compound	symmetry	case	theory	remark	result
gallium aluminum antimonide GaAlSb2	P-4m2	Hf substituting for Ga, an ordered alloy, in the growth that favours it most, with chemical potentials relative to the elements of -1.19 eV for Hf and -0.2 eV for Ga	r²SCAN+rVV10 with HSE06 band edges	not checked against measurements	defect formation energy at the valence band maximum (q = +1) 1.73 eV; defect formation energy at the valence band maximum (q = 0) 2.56 eV; defect formation energy at the valence band maximum (q = -1) 3.97 eV; defect formation energy at the valence band maximum (q = -2) 5.38 eV; formation energy ΔEf with the Fermi level at the center of the bandgap 2.28 eV
galena (PbS)	Fm-3m	Cu on Pb's site, in the growth that favours it most, with chemical potentials relative to the elements of -0.21 eV for Cu and -0.97 eV for Pb	r²SCAN+rVV10 with HSE06 band edges + a hydrogenic model with r²SCAN's band mass	not checked against measurements	defect formation energy at the valence band maximum (q = 0) 0.88 eV
magnesium zinc selenide MgZnSe2	P-4m2	Au substituting for Mg, an ordered alloy, in the growth that favours it most, with chemical potentials relative to the elements of 0 eV for Au and -2.77 eV for Mg	r²SCAN+rVV10 with HSE06 band edges	not checked against measurements	defect formation energy at the valence band maximum (q = -1) 2.48 eV; formation energy ΔEf with the Fermi level at the center of the bandgap 1.01 eV
rhombohedral barium metatitanate	R3m	Ni in an interstitial position, in the growth that favours it most, with chemical potentials relative to the elements of 0 eV for Ni	r²SCAN with HSE06 band edges	a lower state may be missing; not checked against measurements	defect formation energy at the valence band maximum (q = +4) -3.78 eV; defect formation energy at the valence band maximum (q = +3) -3.25 eV; defect formation energy at the valence band maximum (q = +2) -2.25 eV; defect formation energy at the valence band maximum (q = +1) 0.60 eV; defect formation energy at the valence band maximum (q = 0) 4.35 eV; formation energy ΔEf with the Fermi level at the center of the bandgap 1.71 eV